formula; symmetry; case; method; remark; result
amidinate species AlH2(Me-amd) adsorbed on a (0001)-oriented ruthenium surface; -; Me-amd: N,N'-dimethylacetamidinate; detailed balance with unit sticking on RPBE//rev-vdW-DF2; "the same calculation in rev-vdW-DF2 missed its lab check on binding energies; some starts fell apart, so it may be short-lived"; "log10 k_des (s⁻¹) at 200 °C -9.9; log10 k_des (s⁻¹) at 300 °C -5.1; log10 k_des (s⁻¹) at 400 °C -1.9"
boron carbide; Cm; nitrogen interstitial (N(i)); DD-RSH-CAM; "a lower state may be missing; this method missed its lab check on levels"; "zero-phonon line energy E_ZPL for capture of an electron by the defect with charge 0 2.72 eV; lattice relaxation energy for electron capture by the 0 charge state 0.23 eV; average phonon energy for electron capture in charge state 0 114 meV; lower limit of the Huang-Rhys parameter for electron capture at q = 0 2.0; classical barrier for nonradiative electron capture in the 0 charge state 6.78 eV; emission maximum assuming radiative electron capture by a center of charge 0 2.49 eV"
pristine (110) facet of rutile-type TiO2; -; "Hf atom (in C6H18HfN3; bonded to 3 N, and to 3 O of the surface) of the adsorbed product of the step Hf(NMe2)4 → Hf(NMe2)3* + NMe2*, at a coverage of 0.87/nm²"; HSE06 ΔSCF on r2SCAN+rVV10 geometries; "its lab check passed, but had no case like this; its calibration, in a metal, may not carry over; the product may have lower forms; less sure for a transition metal in a compound"; Hf 4f7/2 BE (vs. E_vac of the adsorbate-free surface, one-point calibration to experiment) 21.66 eV
dissociation of adsorbed CH2OH into adsorbed CHOH and H on Cu(111); -; -; harmonic transition-state theory on RPBE//rev-vdW-DF2; -; "log10(k_1/s⁻¹), forward step, T = 200 °C 5.6; log10(k_1/s⁻¹), forward step, T = 300 °C 6.9; log10(k_1/s⁻¹), forward step, T = 400 °C 7.8; log10 of the reverse rate constant in s⁻¹ at 300 °C, per site at unit coverages 9.4"
the gas-phase dissociative ionization e⁻ + TaCl4(NH2) → TaCl4 + NH2⁺ + 2 e⁻; -; -; ωB97M-V//ωB97X-D3(BJ); not checked against measurements; thermochemical threshold at 0 K 14.68 eV
molybdenum; Im-3m; H atoms dispersed at random in the lattice interstices, c = 3.0/100 per lattice site, no phonons, direction-averaged; r2SCAN + Kubo-Greenwood on PBEsol geometries; not checked against measurements; "ρ_res 2.7 μΩ-cm; residual resistivity per unit defect concentration 0.90 μΩ cm per % of sites"
gas-phase dissociation OPh⁺ → Ph⁺ + O; -; parent molecule: phenoxyl radical; ωB97M-V//ωB97X-D3(BJ); not checked against measurements; dissociation energy at 0 K 5.02 eV
bare Co(0001); -; "reaction CoCp2 → C10H9Co* + H* (by C-H scission; CoCp2 = bis(cyclopentadienyl)cobalt) at a full inhibitor layer of (dimethylamino)trimethylsilane (bound by SiMe3(NMe2) → SiC5H14N* + ½ H2; 2.0 per nm²), 1.47 nm² cell, gas at 10 Pa"; transition-state theory on rev-vdW-DF2//r2SCAN+rVV10; "not checked against measurements; assumes that the H is carried off; its electronic state is in doubt; the inhibitors move aside, over an unknown barrier; with estimated vibrations"; "base-10 logarithm of the per-site net rate in s⁻¹ at 150 °C, assuming no competing reactions 2.1; base-10 logarithm of the per-site net rate in s⁻¹ at 250 °C, assuming no competing reactions 1.4; base-10 logarithm of the per-site net rate in s⁻¹ at 350 °C, assuming no competing reactions 1.0"